DFT results

We ran r²SCAN (VASP, unrelaxed, k points: 4, spin orbit: False) on the In-for-Si substitution at plane 3, site 4 (4-fold coordinated by Si) in a-Ti₀.₃₃Si₀.₆₇-on-Si contact sample 2 and found that its segregation energy ΔE_seg vs. bulk is -0.9 eV and its change in n-type Schottky barrier height is 0.470 eV.

We ran MP2 (Psi4, basis: jun-cc-pV(Q+d)Z) on the insertion reaction of SiH(NH₂) with the H₃C–SiH₃ σ bond and found that its ΔE_rxn is -156.91 kJ mol⁻¹.

We ran MP2 (Psi4, basis: jun-cc-pV(Q+d)Z) on the insertion reaction of AlCl with the H₃Si–OH σ bond and found that its activation barrier for insertion is 38.77 kJ mol⁻¹.

When a Σ11(332) GB in Cu with interstitial C (site 1) and substitutional O (open site) is calculated with r²SCAN (our DFT code, on a learned potential's structure, coarse mesh), the segregation energy per defect is -0.93 eV.

We ran CCSD(T) (Psi4, basis: cc-pV(T+d)Z) on the insertion reaction of Al(OH) with the H₃C–SiH₃ σ bond and found that its activation barrier for insertion is 179.67 kJ mol⁻¹.

We ran r²SCAN (CP2K, on a learned potential's structure, mesh ang: 28, transmission mesh ang: 130) on Ir Σ3(112) with O_i at GB site 1 and found that its specific GB resistivity γ is 0.636 fΩ m².

We ran a tunnelling model on HSE06 with spin–orbit coupling on substitutional P at the Ge site with 3 Ti and 2 Si neighbours (site 5) in the amorphous layer of the a-Ti₀.₃₃(Si,Ge)0.67/Si₀.₅Ge₀.₅ contact (sample 3) and found that its log10 of the specific contact resistance in Ω cm² is -8.84.

We ran r2SCAN on As-doped a-Ti₀.₃₃Si₀.₆₇/Si contact sample 2 (dopant on Si site 4, layer 2, coordination: 1 Ti + 4 Si) and found that its dopant-induced volume change is -0.694 Å³, its energy left over after taking out the dopant atom is 0.0018 eV and its absolute residual volume change after dopant removal is 0.77 Å³.

We ran HSE06 with spin–orbit coupling on the Sb-for-Si substitution at plane 5, site 1 (4-fold coordinated by Si) in a-Pt₀.₅₀Si₀.₅₀-on-Si contact sample 1 and found that its segregation energy ΔE_seg vs. bulk is -0.64 eV and its change in n-type Schottky barrier height is -1.545 eV.

We ran PET-MAD (a learned potential) on the As jump along Si(0)–Si(II)–O at a rough interface between Si(001) and SiO₂ (case 27, Si–Si distance 2.45 Å, Si–O–Si angle 142°) and found that its ΔE of the hop is 1.14 eV and its migration barrier is 1.98 eV.

We ran LDA (VASP, on a learned potential's structure, mesh ang: 32) on a Σ13(510) Mo grain boundary with S and O at interstitial sites 1 and 2, respectively and found that its segregation energy per defect is -2.53 eV.

When the Rh Σ5(210) GB with interstitial B (site 1) and substitutional P (large-volume site) is calculated with r²SCAN (VASP, on a learned potential's structure, cutoff ev: 450, mesh ang: 32, semicore: True), the segregation energy per defect is -1.26 eV.

When the silicon migration pathway O–Si(IV)–O at the interface between (001) silicon and SiO₂ (model A, around site 17, 142° and 165° Si–O–Si angles) is calculated with HSE06 (VASP, on a learned potential's structure, mesh: 2), the migration barrier is 0.31 eV.

When BF insertion into ClH₂Si-Cl is calculated with CCSD(T) at the basis limit, the prereactive complex binding energy is 5.73 kJ mol⁻¹, the activation barrier for insertion is 44.87 kJ mol⁻¹ and the ΔE_rxn is -164.94 kJ mol⁻¹.

When Se-doped a-Ti₀.₅₀Si₀.₅₀/Si contact sample 11 (dopant on Si site 3, layer 2, coordination: 3 Ti + 3 Si) is calculated with r²SCAN (our DFT code, on VASP's structure), the segregation energy ΔE_seg vs. bulk is -1.83 eV and the change in n-type Schottky barrier height is -0.037 eV.

When oxygen on a monolayer of Pd on Pt(111), after 10 L of O2 at 450 K is calculated with BEEF-vdW (VASP), the adsorption energy of the last O atoms added is -1.06 eV and the mean ΔE_ads per adsorbed O atom is -1.06 eV.